Computed values

| crystal | symmetry | case | theory | remark | result |
|---|---|---|---|---|---|
| UO2F2 | - | two-dimensional structure | LDA+U+SOC | - | E_vac − E_VBM 9.80 eV |
| CoNi3Cu2 | P4mm | - | r2SCAN meta-GGA | - | cell parameter a 2.473 angstrom; c-axis lattice parameter 10.65 angstrom; crystallographic density D_x 9.226 g/cc; average nearest-neighbor distance ⟨d_NN⟩ 2.446 angstrom; shortest nearest-neighbor distance 2.427 angstrom |
| Al2InYN4 | I-4 | neutral indium monovacancy (V_{In}), 40-site supercell, all Δμ = 0 relative to the elemental phases | MACE-MPA-0 (machine-learned potential) | - | E_f 3.65 eV |
| SbSe | C2/m | two-dimensional structure, number of layers: 1 | HSE06+D3(BJ) | - | E_vac − E_VBM 4.89 eV |
| HfZr4C4 | I4/m | - | HSE06 hybrid DFT | doubtful: it includes the strain energy of another functional's geometry | ΔH_f -0.96 eV/atom |
| CaZnAsH | R-3m | (11-20) surface, 8.2 Å film | HSE06 hybrid DFT | - | calculated E_g^dir 2.096 eV |
| Pd8Zn2As | Immm | (001) surface, 13.2 Å film | DFT (PBEsol) | - | DOS within ~0.2 eV of E_F 0.484 states/eV per atom |
| (001)-oriented Al2Pt8Rh surface | C2/m | film thickness 17.7 Å | r2SCAN+SOC | - | DOS within ~0.2 eV of E_F 0.812 states/eV per atom |